Computed values

Within DFT-LDA, As3 Ga2 In2 P1 [#160] (at 1 GPa) is found to have a V/N of 23.9 Å3/atom.

Within rVV10, VS2 [P63mc] (remark: not the ground state; doubtful) is found to have a V/N of 17.7 Å3/atom.

Within HISS+SOC, Al1 B2 Ga1 In2 N6 [#1] is found to have a theoretical smallest direct gap of 3.926 eV.

Within r2SCAN+rVV10+SOC, At2 Cs1 Fr1 [#123] (+1.6% biaxial strain in the (001) plane) is found to have an energy difference ΔE with respect to the unstrained lattice of 2.058 meV atom⁻¹ and a direction-averaged in-plane stress σ_ip (positive for tension) of 0.395 GPa.

Zr8Co3Ni [P422] was studied in LAK (remark: doubtful: it includes the strain energy of another functional's geometry), where its alloy formation enthalpy from the I4/mcm parent compounds Zr2Co and Zr2Ni equals 8.998 meV atom⁻¹.

Within r²SCAN, 15R-ZnS (+3.6% uniaxial strain along [11-20]) is found to have a min. optical phonon freq. at Γ (imag. as negative) of 48.46 1/cm, a ⟨ε_∞⟩ of 5.402 and a long-wavelength index of refraction (isotropic average) of 2.324. Measurements on unstrained ZnS (phase not stated) find a refractive index of 2.356 (Ag-activated). Measurements on unstrained ZnS (zincblende, F-43m) find an electronic permittivity of 5.

C1 N2 O1 S2 [#19] (at 4 GPa) was studied in rVV10, where its min. optical phonon freq. at Γ (imag. as negative) equals 66.61 1/cm.

Al3 Cu1 Ti4 [#123] was studied in r²SCAN, where its ΔE_f equals -0.36 eV per atom.